Calculated properties

Compound, Case, Functional, Remark, Initial-state Zn 1s binding-energy shift (relative to its element's mean in the defect-free film) [eV], Initial-state Zn 1s binding-energy shift (relative to the same atom without the defect) [eV]
low-density non-crystalline InGaZnO₄ (mass density 4.75 g/cm³), "Zn atom (neighbours O at 1.92, 1.97 and 2.00 Å; H at 1.65 Å; nearest metal Zn at 2.78 Å; 1.65 Å from the defect) at an O vacancy holding two H (charge 0; as two H on metals; the missing O was bonded to 1 Ga and 2 Zn; nearest metals Ga at 1.8 Å, Zn at 2.0 Å, Zn at 2.8 Å, In at 2.9 Å and Ga at 3.7 Å)", r2SCAN meta-GGA, not checked against measurements; a learned potential made the glass; with the core hole its sign may differ, 0.43, 0.59